Computed values

[GFN1-xTB (tight binding)] monoclinic Al2Ga2As2PSb in P2: longitudinal speed of sound in a polycrystal = 4.782 km/s, transverse speed of sound in a polycrystal = 2.489 km/s, elastic Debye temperature = 289.3 K
[r2SCAN] monoclinic AlGaSc2N4 in P2/m: energy of formation = -1.47 eV/atom